Computed values

| Formula | Symmetry | Case | Method | Calculated band gap [eV] |
|---|---|---|---|---|
| ScHfZrAl3 | Imm2 | - | DFT-HSE06 | 0.00 |
| ScSbSe(1 1 0) surface | P4/nmm | film 13.4 angstroms in thickness | DFT-PBEsol | 0.00 |
| Ti4NbGa3 | I4/mcm | - | DFT-HSE06 | 0.00 |
| Cd3HgS3Se | Cm | (010) surface, 6.3 Å film | DFT-HSE06 | 2.59 |